According to r²SCAN, tetragonal Hf3RuCu2 (P4/mmm, #123) has a maximum integrated spin magnetization within an atomic sphere of 0.29 μ_B.
At the r2SCAN+rVV10 level, triclinic NaCmBr4 (P-1, #2) shows a maximum integrated spin magnetization within an atomic sphere of 6.73 μ_B.
At the r²SCAN level, Cr6GaSi (Pm-3) shows a maximum integrated spin magnetization within an atomic sphere of 1.89 μ_B.
According to r2SCAN+U, PuPO4 monazite has a maximum integrated spin magnetization within an atomic sphere of 4.51 μ_B and an E(best non-AM order) − E(best AM order) of -1.1 meV per magnetic atom.
According to r2SCAN+rVV10, monoclinic Ni2MnS6 (C2/m, #12) has a maximum integrated spin magnetization within an atomic sphere of 2.90 μ_B.
According to r2SCAN+U, triclinic SrCaCr(PO4)2 (P-1, #2) has a maximum integrated spin magnetization within an atomic sphere of 2.99 μ_B.
At the r2SCAN+U level, orthorhombic Ag2NiScF7 (Imm2, #44) shows a maximum integrated spin magnetization within an atomic sphere of 1.75 μ_B, a mean spin splitting ⟨ΔEs⟩ of the filled bands (topmost 1 eV) of 0.004 eV, a mean spin-splitting energy over the first 1 eV of the unoccupied bands of 0.00 eV and an E(best non-AM order) − E(best AM order) of 0.0 meV per magnetic atom.
At the r2SCAN+U level, monoclinic SnW(PO4)2 (C2/m, #12) shows a maximum integrated spin magnetization within an atomic sphere of 0.92 μ_B.
At the r2SCAN+U level, rhombohedral RbUCl6 (R-3m, #166) shows a maximum integrated spin magnetization within an atomic sphere of 1.11 μ_B.
According to r2SCAN+rVV10, monoclinic Na2CaUSe4 (P2/m, #10) has a maximum integrated spin magnetization within an atomic sphere of 2.00 μ_B.
At the r2SCAN+U level, orthorhombic Np2O(PO4)2 (Cmce, #64) shows a maximum integrated spin magnetization within an atomic sphere of 2.48 μ_B and an E(best non-AM order) − E(best AM order) of -3.0 meV per magnetic atom.
At the r2SCAN+U level, monoclinic Li3Fe2(PO4)3 (P2_1/c, #14) shows a maximum integrated spin magnetization within an atomic sphere of 3.99 μ_B and an E(best non-AM order) − E(best AM order) of -3.7 meV per magnetic atom.
According to r2SCAN+rVV10, monoclinic AgAlCl5 (C2/c, #15) has a maximum integrated spin magnetization within an atomic sphere of 0.29 μ_B and an E(best non-AM order) − E(best AM order) of -1.6 meV per magnetic atom.
According to r²SCAN, cubic Cr3Al (Pm-3n, #223) has a maximum integrated spin magnetization within an atomic sphere of 2.94 μ_B.
According to r²SCAN, monoclinic Rb2K2IrO4 (C2/m, #12) has a maximum integrated spin magnetization within an atomic sphere of 1.17 μ_B.
At the r2SCAN+U level, trigonal Tl3CdNi2F9 (P-3m1, #164) shows a maximum integrated spin magnetization within an atomic sphere of 1.75 μ_B.
At the r²SCAN level, rhombohedral SrTaF6 (R-3m, #166) shows a maximum integrated spin magnetization within an atomic sphere of 0.39 μ_B.
According to r²SCAN, tetragonal CaRh2As2 (I4/mmm, #139) has a maximum integrated spin magnetization within an atomic sphere of 0.29 μ_B.
At the r2SCAN+rVV10 level, FeNbSe3 (P21/m) shows a maximum integrated spin magnetization within an atomic sphere of 2.81 μ_B.
According to r2SCAN+rVV10, monoclinic K3Ba2UTe6 (C2/m, #12) has a maximum integrated spin magnetization within an atomic sphere of 1.70 μ_B.
According to r2SCAN+U, monoclinic Co5Mn3O16 (Cm, #8) has a maximum integrated spin magnetization within an atomic sphere of 2.58 μ_B.
According to r²SCAN, cubic U4PdGa12 (Im-3m, #229) has a maximum integrated spin magnetization within an atomic sphere of 2.32 μ_B and an E(best non-AM order) − E(best AM order) of -26 meV per magnetic atom.
According to r2SCAN+rVV10, monoclinic NaAg2TcBr8 (P2/m, #10) has a maximum integrated spin magnetization within an atomic sphere of 2.13 μ_B.
According to r²SCAN, hexagonal Gd2Tl (P6_3/mmc, #194) has a maximum integrated spin magnetization within an atomic sphere of 7.66 μ_B and an E(best non-AM order) − E(best AM order) of -95 meV per magnetic atom.